{"formula": "BrClLa2O8Sb4", "sg": "I4/mmm", "xc": "HSE06", "ρ_calc [g/cm³]": 6.196, "⟨dNN⟩ [Å]": 2.361, "cell parameter a [Å]": 5.448, "cell parameter along the c axis [Å]": 18.21, "average distance d_avg from Cl to the 20 nearest atoms [Å]": 3.551, "average distance d_avg from Br to the 20 nearest atoms [Å]": 3.551}
{"formula": "bcc elemental tantalum", "case": "substitutional Co (CoTa), 1 in 32", "xc": "GGA-PBEsol", "remark": "doubtful", "D(E) averaged from about 0.4 eV below to about 0.4 eV above EF [states/eV per atom]": 1.189}